Simulation summary

| Compound | Symmetry | System | Method | Remark | Result |
|---|---|---|---|---|---|
| Zn4P6ON12 | I-43m, no. 217 | C(O) center | r2SCAN with HSE06 band edges | - | no. of unpaired e⁻ (charge +1) 3; no. of unpaired e⁻ (charge 0) 2; no. of unpaired e⁻ (charge -1) 1; no. of unpaired e⁻ (charge -2) 0.00 |
| TaSbO4 | Pnna, no. 52 | (110)-oriented surface, top layer O, then O, O, Ta and O, from the bulk band edges | hybrid DFT (HSE06) | - | IP 7.52 eV |
| Ni2AlO4 | Fd-3m, no. 227 | - | DFT (r2SCAN) | - | μ_0M_s 0.53 T; spin polarisation at the Fermi level 100 % |
| SrNi2(AsO4)2 | R-3, no. 148 | (0001)-oriented surface, top layer half a plane of Sr, then O | r2SCAN+U | - | m_loc of the uppermost Ni sites 1.71 μB |
| CuAlTe1.25Se0.75 | I-42d | random alloy | r2SCAN+rVV10 | - | ⟨d_NN(Cu–Te)⟩ 2.56 angstrom; ⟨d_NN(Cu–Se)⟩ 2.44 angstrom; ⟨d_NN(Al–Te)⟩ 2.61 angstrom; ⟨d_NN(Al–Se)⟩ 2.43 angstrom |
| SrIr2O6 | P-31m, no. 162 | (0001)-oriented surface, top layer half a plane of Sr, then 3 O | DFT (r2SCAN) | - | outward shift δz of outer Sr atoms with respect to mid-slab -0.49 angstrom |
| Nb5MoSn2 | P-4m2 | (100) surface, ending in Nb2Sn over Nb | DFT (r2SCAN) | - | work function Φ 4.10 eV |
| K3AlAs2 | P-1, no. 2 | K(i) center, in the growth environment that most promotes this defect | r2SCAN+rVV10 with HSE06 band edges | - | formation energy (charge +1, Fermi level at VBM) -0.22 eV; formation energy (charge 0, Fermi level at VBM) 0.86 eV; formation energy (charge -1, Fermi level at VBM) 2.35 eV |
| SnSb2Te4 | R-3m, no. 166 | (0001)-oriented surface, top layer Te, then Sb | r2SCAN+rVV10 | - | outward shift δz of outer Te atoms with respect to mid-slab -0.02 angstrom |
| SrTi0.75Ru0.25O3 | Pm-3m, no. 221 | randomly mixed alloy | DFT (r2SCAN) | - | mean magnitude of m_s(Ru) inside atomic spheres 1.09 μB |
| half-Heusler ThNiSn | - | (111)-oriented surface, top layer Th, then Ni, from the bulk band edges | hybrid DFT (HSE06) | - | IP 2.82 eV |
| CuV6O15 | P-1, no. 2 | (010)-oriented surface, top layer Cu, then 2 O, Cu, 2 O, 3 O, O, 2 V, 2 O and V and, on the other side, top layer 2 O, then 3 O | DFT (r2SCAN) | - | avg. surface energy γ_s 0.51 J m-2; mean direction-averaged surface stress (tensile positive) -0.1 N/m |
| romarchite (SnO) | - | nearest-neighbor Y(Sn)–H(i) pair | DFT (r2SCAN) | at or just beyond a band edge in HSE06 | trap level E_t − E_v (+2/0) -0.36 eV |
| BiSiSe3 | R-3 | P on Se's site, in the growth that favours it most | r2SCAN+rVV10 with HSE06 band edges | - | formation energy (charge 0, Fermi level at VBM) 1.04 eV; formation energy (charge -1, Fermi level at VBM) 1.06 eV |
| La3BO3N2 | Pnma | La vacancy, site 4c at 0.13 0.25 0.73 | r2SCAN with HSE06 band edges | - | ZPL of the conduction-band-to-defect transition (initial charge state -2) 1.06 eV; lattice reorganization energy λ (e⁻ capture, initial q = -2) 0.84 eV; average phonon energy ⟨ħω⟩ for electron trapping at a defect of charge -2 69 meV; lower limit on the Huang–Rhys factor for electron capture by a center of charge -2 12.1; classical barrier for electron capture by multiphonon emission at a center of charge -2 0.01 eV |
| Ca3Cu2Zn2P4 | P-3m1 | (0001) surface, ending in Zn over P | DFT (r2SCAN) | - | azimuthally averaged tensile surface stress 0.8 N/m |
| CdSe0.629S0.371 | F-43m | random alloy | hybrid DFT (HSE06) | - | calculated energy band gap 1.71 eV |
| CrSbS4 | C2/m, no. 12 | - | hybrid DFT (HSE06) | - | calculated energy band gap of an isolated layer 1.19 eV |
| corundum Al2O3 | - | Cl(i) migration, q=+1 | DFT (r2SCAN) | - | migration barrier in all three dimensions 1.63 eV |
| Sr6YRh(BO3)6 | R-3, no. 148 | Li(Sr) center | r2SCAN with HSE06 band edges | further charges may be stable | ZPL of the conduction-band-to-defect transition (initial charge state 0) 2.98 eV; lattice reorganization energy λ (e⁻ capture, initial q = 0) 0.92 eV; average phonon energy ⟨ħω⟩ for electron trapping at a defect of charge 0 96 meV; lower limit on the Huang–Rhys factor for electron capture by a center of charge 0 9.6; classical barrier for electron capture by multiphonon emission at a center of charge 0 1.15 eV; luminescence peak if a centre of charge 0 captures an electron radiatively 2.06 eV |
| CaAuIn | Pnma, no. 62 | Va(In)⁰ center, In-rich growth conditions | DFT (r2SCAN) | - | unrelaxed formation energy E_f 1.83 eV |
| SrCuSF | P4/nmm, no. 129 | (101)-oriented surface, top layer Sr, then CuF | DFT (r2SCAN) | - | outward shift δz of outer Sr atoms with respect to mid-slab -0.12 angstrom |
| Nb3Cl8 | P-3m1, no. 164 | (0001)-oriented surface, top layer Cl, then 3 Cl | r2SCAN+rVV10 | - | surface energy γ 0.14 J m-2 |
| BaIrSn3 | I4mm, no. 107 | (001)-oriented surface, top layer Ba, then Sn and, on the other side, top layer Ir, then 2 Sn | DFT (r2SCAN) | - | avg. surface energy γ_s 1.05 J m-2; mean direction-averaged surface stress (tensile positive) -0.2 N/m |
| GaN | - | Pt(i) migration, q=0 | DFT (r2SCAN) | this method missed its lab check | (0 0 1) in-plane migration barrier 1.17 eV |
| HoMn2Ge2 | I4/mmm | (101) surface, ending in Ge over Mn | DFT (r2SCAN) | - | outward shift δz of outer Ge atoms with respect to mid-slab -0.04 angstrom |
| AgMg2InTe4 | I-42m | (101) surface, ending in half a plane of Ag over Te | r2SCAN+rVV10 | - | outward shift δz of outer Ag atoms with respect to mid-slab -1.14 angstrom |
| B2 VTc | - | (100)-oriented surface, top layer V, then Tc | DFT (r2SCAN) | - | work function Φ 3.88 eV |
| Al4SnO7 | Pmn21, no. 31 | Al(i) center, in the growth environment that most promotes this defect | r2SCAN with HSE06 band edges | further charges may be stable | formation energy (charge +3, Fermi level at VBM) -2.61 eV; formation energy (charge +2, Fermi level at VBM) -1.14 eV; formation energy (charge +1, Fermi level at VBM) 1.28 eV |
| Sr4MnTiO8 | Cmmm, no. 65 | Va(Ti)⁰ center, Ti-rich growth conditions | r2SCAN+U | - | energy of formation 14.16 eV |
| hafnon (HfSiO4) | - | Cl(O) center | r2SCAN with HSE06 band edges | - | PL band width W(300 K) for hole capture by the -1 state 0.91 eV |
| Rb2TbYO4 | P-3m1, no. 164 | Mg(Y) center, in the growth environment that most promotes this defect | r2SCAN with HSE06 band edges | - | formation energy (E_F = E_g/2) 0.51 eV |